DFT results

Crystal  Symmetry  Method  Remark  Mixing enthalpy with respect to Cc MgCdSeTe and Cc MgCdSeS [meV atom⁻¹]
triclinic Mg2Cd2Se2TeS  P1, triclinic  DFT-HSE06  doubtful: it includes the strain energy of another functional's geometry  12.27